Calculated properties

Task: estimate the r2SCAN+rVV10 result for ZrS2 on MoSeS.
Answer: binding energy between the layers 15.5 meV/Å², interlayer distance 3.34 Å and interface dipole 0.0261 eV

Task: estimate the r2SCAN+rVV10 with HSE06 band edges result for a RbNdS₂(0001)/HfS₂(0001) stack (remark: 4f levels left out).
Answer: VBM of RbNdS₂ relative to HfS₂ 1.33 eV and CBM of RbNdS₂ relative to HfS₂ 2.55 eV

Task: estimate the r2SCAN+rVV10 result for the Nb(100)/Sr₃GeO(010) interface.
Answer: minimum atom–atom distance between film and substrate 2.15 Å and interface dipole 1.77 eV

Q: What does r2SCAN+rVV10 give for the Cu(100)/Bi₂TeO₆(010) interface (remark: this method failed a lab check: work of separation)?
A: The ideal work of separation is 1.45 J/m^2.

Q: What does DFT-r2SCAN give for TiSi deposited on Cd₂SeTe(001)?
A: The specific interfacial energy is 0.314 J/m^2.

Task: estimate the r2SCAN+rVV10 result for the Cr₂AlC(0001)/Cu₂CdSnTe₄(101) interface (remark: this method failed a lab check: work of separation).
Answer: ideal work of separation 2.91 J/m^2

Task: estimate the HSE06 + spin-orbit coupling result for the interface of InP with In₀.₆₈₇₅Al₀.₃₁₂₅As, pseudomorphic on In₀.₃₇₅Ga₀.₆₂₅As(001).
Answer: CBM of In₀.₆₈₇₅Al₀.₃₁₂₅As relative to InP -0.0265 eV, VBM of InP relative to In₀.₆₈₇₅Al₀.₃₁₂₅As -0.354 eV, theoretical energy gap of InP 1.40 eV and theoretical energy gap of In₀.₆₈₇₅Al₀.₃₁₂₅As 1.02 eV

Task: estimate the HSE06 + spin-orbit coupling result for the interface of Si₀.₆₈₇₅Ge₀.₃₁₂₅ with Si₀.₃₄₃₇₅Ge₀.₆₅₆₂₅, pseudomorphic on Si(001).
Answer: CBM of Si₀.₃₄₃₇₅Ge₀.₆₅₆₂₅ relative to Si₀.₆₈₇₅Ge₀.₃₁₂₅ 0.135 eV, VBM of Si₀.₆₈₇₅Ge₀.₃₁₂₅ relative to Si₀.₃₄₃₇₅Ge₀.₆₅₆₂₅ -0.362 eV, theoretical energy gap of Si₀.₆₈₇₅Ge₀.₃₁₂₅ 0.896 eV and theoretical energy gap of Si₀.₃₄₃₇₅Ge₀.₆₅₆₂₅ 0.668 eV

Q: What does r2SCAN+rVV10 with HSE06 band edges give for Nb(110) deposited on Bi₁₂SiO₂₀(110) (remark: this method failed a lab check: a barrier's change between two metals on one substrate)?
A: The barrier height ΦBn is 1.01 eV and the barrier height ΦBp is 2.36 eV.

Task: estimate the HSE06 + spin-orbit coupling result for the interface of GaAs with Zn₀.₅Mg₀.₅S₀.₈₇₅Se₀.₁₂₅, pseudomorphic on GaAs(110).
Answer: VBM of GaAs relative to Zn₀.₅Mg₀.₅S₀.₈₇₅Se₀.₁₂₅ 1.85 eV, theoretical energy gap of GaAs 1.30 eV and theoretical energy gap of Zn₀.₅Mg₀.₅S₀.₈₇₅Se₀.₁₂₅ 3.45 eV

Task: estimate the r2SCAN+rVV10 result for the Au(100)/ZnSe₂(100) interface (remark: this method failed a lab check: work of separation).
Answer: ideal work of separation 0.828 J/m^2

Q: What does r2SCAN+rVV10 with HSE06 band edges give for Fm-3m NdSe(100) on Pbam PbZrO3(001) (remark: this method failed a lab check: a barrier's change between two metals on one substrate; 4f levels left out)?
A: The barrier height ΦBn is -0.0891 eV and the barrier height ΦBp is 3.62 eV.

Task: estimate the r2SCAN+rVV10 result for I4/mmm Na2HgO2(001) on P63mc ZnO(10-10).
Answer: ideal work of separation 0.886 J/m^2, minimum atom–atom distance between film and substrate 2.06 Å and interface dipole -2.44 eV

Q: What does r2SCAN+rVV10 give for the Sm₂O₂S(01-11)/AuI(001) interface?
A: The ideal work of separation is 0.285 J/m^2, the minimum atom–atom distance between film and substrate is 2.90 Å and the interface dipole is -0.0105 eV.

Task: estimate the r2SCAN+rVV10 result for Pnma SrNbO3(101) on P42/nmc ZrO2(001).
Answer: minimum atom–atom distance between film and substrate 2.09 Å and interface dipole -1.87 eV

Task: estimate the r2SCAN+rVV10 with HSE06 band edges result for a HgI₂(001)/HfGeO₄(001) stack.
Answer: VBM of HgI₂ relative to HfGeO₄ 2.65 eV and CBM of HgI₂ relative to HfGeO₄ -1.82 eV

Task: estimate the DFT-r2SCAN result for the (118) surface of Mn-Ni compound MnNi₂ (space group I4₁/amd, tetragonal).
Answer: surface energy σ 2.2 J/m^2

Q: What does r2SCAN+rVV10 give for the SrPd₅(10-10)/LaGa₂(0001) interface?
A: The ideal work of separation is 3.71 J/m^2, the minimum atom–atom distance between film and substrate is 2.53 Å and the work function difference (SrPd₅ minus LaGa₂) is 1.86 eV.

Task: estimate the r2SCAN+rVV10 result for the Re(0001)/NdAlO₃(10-14) interface, coincidence cell 3 (remark: this method failed a lab check: work of separation).
Answer: ideal work of separation 1.53 J/m^2

Task: estimate the HSE06 with r2SCAN's spin-orbit shift result for the 2D heterostructure InSe/HfS₂.
Answer: theoretical energy gap of HfS₂ 2.01 eV and theoretical energy gap of InSe 2.39 eV

Q: What does r2SCAN+rVV10 with HSE06 band edges give for I4/mmm Bi2O2Se(112) on C2/m Ca3V2O8(100)?
A: The VBM of Bi₂O₂Se relative to Ca₃V₂O₈ is 1.95 eV and the CBM of Bi₂O₂Se relative to Ca₃V₂O₈ is -2.10 eV.

Q: What does DFT-r2SCAN give for an a-Si₀.₇Ta₀.₃O₁.₈₄N₀.₂/GaN stack (remark: a learned potential made the glass)?
A: The insulator mass density ρ is 3.90 g/cc and the electronic contribution to the insulator's dielectric constant is 2.78.

Q: What does r2SCAN with HSE06 band edges give for YAs on InGaAs2(001) (remark: this method failed a lab check: a barrier's change between two contacts on one III–V crystal; this method failed a lab check: a barrier's change between two nitrides or other such compounds on Si or Ge)?
A: The barrier height ΦBn is 0.100 eV and the barrier height ΦBp is 0.419 eV.

Q: What does DFT-r2SCAN give for Sc2WO6 (space group P321)?
A: The E_form is -3.2 eV/atom.

Task: estimate the r2SCAN+rVV10 with HSE06 band edges result for a Cu₂GeS₃(010)/PoO₂(110) stack.
Answer: VBM of Cu₂GeS₃ relative to PoO₂ 2.17 eV

Q: What does r2SCAN+rVV10 with HSE06 band edges give for a CaSe(100)/Sr₂Nb₂O₇(010) stack?
A: The VBM of CaSe relative to Sr₂Nb₂O₇ is 2.96 eV and the CBM of CaSe relative to Sr₂Nb₂O₇ is 1.75 eV.

Q: What does r2SCAN+rVV10 with HSE06 band edges give for Sr(10-10) deposited on Sr₃GeO(010) (remark: this method failed a lab check: a barrier's change between two metals on one substrate)?
A: The barrier height ΦBn is 0.486 eV and the barrier height ΦBp is 0.171 eV.

Q: What does r2SCAN+rVV10 with HSE06 band edges give for I213 Hg3S2Cl2(100) on R-3m TlBiTe2(10-14)?
A: The VBM of Hg₃S₂Cl₂ relative to TlBiTe₂ is -1.74 eV and the CBM of Hg₃S₂Cl₂ relative to TlBiTe₂ is 1.14 eV.

Q: What does r2SCAN+rVV10 give for Fm-3m Cu(111) on P63/mmc Ti(0001)?
A: The ideal work of separation is 4.11 J/m^2, the minimum atom–atom distance between film and substrate is 2.48 Å and the work function difference (Cu minus Ti) is 0.226 eV.

Task: estimate the r2SCAN+rVV10 result for the SrSe(100)/TiO₂(100) [P4₂/mnm] interface.
Answer: ideal work of separation 0.741 J/m^2, minimum atom–atom distance between film and substrate 2.42 Å and interface dipole -1.19 eV

Task: estimate the r2SCAN+rVV10 with HSE06 band edges result for Fm-3m HfC(100) on Pca21 HfO2(100) (remark: this method failed a lab check: a barrier's change between two metals on one substrate).
Answer: barrier height ΦBn 2.47 eV and barrier height ΦBp 3.57 eV

Q: What does HSE06 + spin-orbit coupling give for the interface of AlP with AlAs₀.₆₂₅P₀.₃₇₅, pseudomorphic on GaAs₀.₃₇₅P₀.₆₂₅(001)?
A: The CBM of AlAs₀.₆₂₅P₀.₃₇₅ relative to AlP is 0.158 eV, the VBM of AlP relative to AlAs₀.₆₂₅P₀.₃₇₅ is -0.399 eV, the theoretical energy gap of AlP is 2.15 eV and the theoretical energy gap of AlAs₀.₆₂₅P₀.₃₇₅ is 1.91 eV.